When a surface Zr atom (bonded to 4 O, and to O of the adsorbate; 0.8 Å below the adsorbate-free surface's top heavy atom) beside reacted EtOH (split into C2H5O (on Zr) and H (on O)) on clean monoclinic ZrO2(001) surface (adsorbed at a surface density of 0.93 × 10¹⁴ per cm²) is calculated with r2SCAN ΔSCF on r2SCAN+rVV10 geometries (remark: its lab check passed, but had no case like this; the surface is metastable, as it has a lower form; other products may be lower; less sure for a transition metal in a compound), the Zr 3d5/2 core-level shift with respect to the substrate line is -0.35 eV, the initial-state term of ΔEB(Zr 3d5/2) relative to the substrate line is -0.62 eV and the Zr 3d5/2 core-level shift from the substrate line (final-state part only) is 0.27 eV.